{"compound": "the gas-phase dissociation Zr(vinyl)(OMe)3⁺ → Zr(vinyl)(OMe)2 + OCH3⁺ (rearranged)", "method": "ωB97M-V//ωB97X-D3(BJ)", "remark": "not checked against measurements", "dissociation energy at 0 K [eV]": 4.05}
{"compound": "Hf(HN(CH3)2)(N(CH3)2)(NH) adsorbed on Hf/N-terminated HfN(100)", "method": "rev-vdW-DF2", "remark": "this method missed its lab check; the program warned about an electronic state", "formation energy (against Hf(s), CH4(g), NH3(g) and H2(g)) [eV]": 0.32}